First-principles data

When Hg2SO4 (C2/c, monoclinic) is calculated with HSE06, the calculated E_gap is 3.56 eV.